Task: estimate the r2SCAN meta-GGA result for the Ba3SrSn2O6 (10-13) surface in P-3m1, No. 164 (remark: perhaps lowered by a distortion).
Answer: surface energy 0.70 J/m2

Q: What does r2SCAN meta-GGA give for the WMo3 (111) surface in Fm-3m, No. 225?
A: The surface energy is 3.33 J/m2.

Task: estimate the r2SCAN meta-GGA result for the chalcopyrite cadmium tin diarsenide (101) surface.
Answer: surface energy 0.57 J/m2

Task: estimate the r2SCAN meta-GGA result for the Co2ZnGe (110) surface in Fm-3m, No. 225.
Answer: surface energy 1.48 J/m2

Q: What does r2SCAN meta-GGA give for the BaMg4Si3 (102) surface in P4/mmm, No. 123?
A: The surface energy is 0.76 J/m2.

Task: estimate the r2SCAN meta-GGA result for the MnNi2 (100) surface in P4/mmm, No. 123.
Answer: surface energy 2.35 J/m2

Q: What does r2SCAN meta-GGA give for the CaTi2SnO6 (031) surface in Amm2, No. 38?
A: The surface energy is 1.04 J/m2.

Task: estimate the r2SCAN meta-GGA result for the tetragonal calcium titanium oxide perovskite (110) surface.
Answer: surface energy 1.24 J/m2

Task: estimate the DFT (PBEsol) result for the La3Ni2Ge2 (210) surface in Pbcm, No. 57 (spin-restricted).
Answer: surface energy 1.05 J/m2

Q: What does r2SCAN+rVV10 give for the (001) surface of SiI2Br in Pnma?
A: The surface energy is 0.12 J/m2.

Q: What does r2SCAN meta-GGA give for the lanthanum yttriate (011) surface in Ibca, No. 73?
A: The surface energy is 1.07 J/m2.

Q: What does r2SCAN meta-GGA give for the Mg2SeS (113) surface in P-4m2, No. 115?
A: The surface energy is 0.76 J/m2.

Task: estimate the r2SCAN meta-GGA result for the MnAl3 (10-11) surface in P-6m2, No. 187.
Answer: surface energy 1.34 J/m2

Task: estimate the r2SCAN+rVV10 result for the 2H-lead diiodide (01-12) surface.
Answer: surface energy 0.20 J/m2

Q: What does r2SCAN meta-GGA give for the Fe13Co2 (201) surface in C2/m, No. 12?
A: The surface energy is 2.71 J/m2.

Q: What does r2SCAN meta-GGA give for the Fe3Co7 (105) surface in P4/mmm, No. 123?
A: The surface energy is 2.61 J/m2.

Task: estimate the r2SCAN meta-GGA result for the MnGa4 (411) surface in Im-3m, No. 229.
Answer: surface energy 1.24 J/m2

Q: What does r2SCAN meta-GGA give for the (010) surface of MgMo3S4 in P-1?
A: The surface energy is 0.37 J/m2.

Q: What does r2SCAN meta-GGA give for the (210) surface of beta-K2SO4-type Cs2SeO4 in Pnma?
A: The surface energy is 0.25 J/m2.

Task: estimate the r2SCAN meta-GGA result for the (21-31) surface of Sc3TiO6 in R-3 (remark: may be polar).
Answer: surface energy 1.37 J/m2

Q: What does r2SCAN meta-GGA give for the Fe2MnGa (110) surface in Immm, No. 71?
A: The surface energy is 1.87 J/m2.

Task: estimate the r2SCAN+rVV10 result for the CaSc2Te4 (111) surface in P2/m, No. 10.
Answer: surface energy 0.44 J/m2

Task: estimate the r2SCAN+rVV10 result for the CaCdZn2Te4 (001) surface in I-42m, No. 121.
Answer: surface energy 0.44 J/m2

Task: estimate the r2SCAN meta-GGA result for the gamma2-Mn5Al8 (02-21) surface in R3m, No. 160.
Answer: surface energy 1.53 J/m2

Q: What does r2SCAN meta-GGA give for the LaCo4B (10-13) surface in P6/mmm, No. 191?
A: The surface energy is 1.90 J/m2.

Q: What does r2SCAN meta-GGA give for the CsBeAsO4 (210) surface in Pna21, No. 33?
A: The surface energy is 0.47 J/m2.

Q: What does r2SCAN+U give for the olivine-type lithium nickel phosphate (011) surface?
A: The surface energy is 1.00 J/m2.

Task: estimate the r2SCAN meta-GGA result for the In3CrO6 (21-34) surface in R-3, No. 148.
Answer: surface energy 1.38 J/m2

Task: estimate the r2SCAN meta-GGA result for the tricalcium dinitride (111) surface in Ia-3, No. 206.
Answer: surface energy 0.78 J/m2

Task: estimate the r2SCAN meta-GGA result for the Ag2HgGeTeSe3 (111) surface in Cm, No. 8.
Answer: surface energy 0.26 J/m2

Task: estimate the r2SCAN meta-GGA result for the (101) surface of Li2CdGeS4 in I-4 (remark: may be polar).
Answer: surface energy 0.54 J/m2

Q: What does r2SCAN meta-GGA give for the Ru4Ir5 (0001) surface in R-3m, No. 166?
A: The surface energy is 2.40 J/m2.